Calculated properties

HSE06 hybrid DFT run on ThLaN2I (P21/m), at 2 GPa finished: softest optical mode frequency at q = 0 (negative if unstable) = 40.63 1/cm
HSE12s run on SnPt7 (Fm-3m) finished: softest optical mode frequency at q = 0 (negative if unstable) = 67.33 1/cm
r2SCAN meta-GGA run on IrBa2O4 (I4/mmm) finished: softest optical mode frequency at q = 0 (negative if unstable) = 95.93 1/cm
r2SCAN meta-GGA run on Pd2Cu2Sn (I4mm), on the lattice of Au2Cu2Sn finished: softest optical mode frequency at q = 0 (negative if unstable) = 56.74 1/cm
DFT (PBEsol) run on In2Cu2Pd2TiZr (P-4m2) finished: softest optical mode frequency at q = 0 (negative if unstable) = 27.77 1/cm
PET-OMAD-S (machine-learned potential) run on HfLa2MgO6 (R-3) finished: softest optical mode frequency at q = 0 (negative if unstable) = 55.12 1/cm
MEAM (force field) run on B2 NiMn (Pm-3m), +1.6% uniaxial strain along [110] finished: softest optical mode frequency at q = 0 (negative if unstable) = 292.4 1/cm
DFT (PBEsol) run on zincblende zinc sulfide (F-43m), +2% uniaxial strain along [001] finished: softest optical mode frequency at q = 0 (negative if unstable) = 276.7 1/cm, ⟨ε∞⟩ = 6.072, directionally averaged long-wavelength refractive index = 2.464, linear birefringence (e-ray index minus o-ray index) = 0.022; vs measured: unstrained ZnS (sphalerite, F-43m): refractive index 2.37 (at 589 nm); unstrained ZnS (wurtzite, P63mc): size of the birefringence 0.004 (single crystal, at 1400 nm); unstrained ZnS (zincblende, F-43m): electronic permittivity 5.07
BLYP run on MgCaNa2As2 (P-4m2) finished: softest optical mode frequency at q = 0 (negative if unstable) = -45.43 1/cm
PBE0-1/3 run on Al3GaSb3As (Pmm2), +1.5% biaxial strain in the (100) plane finished: softest optical mode frequency at q = 0 (negative if unstable) = 68.49 1/cm
HSE06 hybrid DFT run on L12 TaRh3 (Pm-3m), -1.2% uniaxial strain along [110] finished: softest optical mode frequency at q = 0 (negative if unstable) = 126.2 1/cm
HSE06 hybrid DFT run on MgBe2SeS2 (Cc), +1.2% uniaxial strain along [001] finished: softest optical mode frequency at q = 0 (negative if unstable) = 95.38 1/cm
CHGNet 0.3.0+D3(BJ) (machine-learned potential) run on lithium fluorosulfonate (C2/m), +1.5% biaxial strain in the (001) plane finished: softest optical mode frequency at q = 0 (negative if unstable) = 77.88 1/cm
PET-MAD-S 1.6 (machine-learned potential) run on CdCaK2Sb2 (P-4m2), +2.4% uniaxial strain along [100], other dimensions held finished: softest optical mode frequency at q = 0 (negative if unstable) = 65.59 1/cm
HSE06 hybrid DFT run on rocksalt indium monotelluride, +1.5% shear strain between [001] and [110] finished: softest optical mode frequency at q = 0 (negative if unstable) = 77.91 1/cm
DFT (PBEsol) run on Ag2CdGeS4 (I-42m), +2% uniaxial strain along [100], other dimensions held finished: softest optical mode frequency at q = 0 (negative if unstable) = 38.43 1/cm
DFT (PBEsol) run on Ru3WMo4 (P4/mmm) finished: softest optical mode frequency at q = 0 (negative if unstable) = -37.04 1/cm
DFT (PBEsol) run on Nb2TaSb3 (Imm2), at 1.5 GPa finished: softest optical mode frequency at q = 0 (negative if unstable) = 42.95 1/cm
PET-OMat-S+D3(BJ) (machine-learned potential) run on Zr3SSe5 (P3m1), +2% biaxial strain in the (0001) plane, other dimensions held finished: softest optical mode frequency at q = 0 (negative if unstable) = 23.87 1/cm
rVV10 run on Ga2In2S3Se (R3m), +1% biaxial strain in the (0001) plane finished: softest optical mode frequency at q = 0 (negative if unstable) = 20.68 1/cm
DFT-LDA run on NiMg (P4/mmm) finished: softest optical mode frequency at q = 0 (negative if unstable) = 282.7 1/cm
HSE06 hybrid DFT run on Cu4AgRh (F-43m) finished: softest optical mode frequency at q = 0 (negative if unstable) = 51.22 1/cm
r2SCAN meta-GGA run on La4S2TeSeH4 (C2/m), +2.4% biaxial strain in the (001) plane, other dimensions held finished: softest optical mode frequency at q = 0 (negative if unstable) = 76.93 1/cm, ⟨ε∞⟩ = 7.173, directionally averaged long-wavelength refractive index = 2.678
PET-OMAD-S (machine-learned potential) run on TiSnS2Se2 (Imm2) finished: softest optical mode frequency at q = 0 (negative if unstable) = 33.85 1/cm